{"compound": "the first transition state in the aqueous cleavage of the Sc-O bond of Sc(OH)2(H2O)-OSc(OH)2(H2O) (a cluster model of Sc2O3) by HF", "system": "3 further explicit waters, etchant at 1 mol/L, a path on which the metal first binds the new group; at this point: Sc-F forms", "method": "ωB97M-V/SMD//B3LYP-D4", "Wiberg index of the scissile Sc–O bond to the leaving group": 0.46, "IAO-derived charge of the scandium center [e]": 1.38, "IAO charge q(O) of the leaving atom [e]": -0.84, "Sc-F Wiberg bond order (forming bond)": 0.07}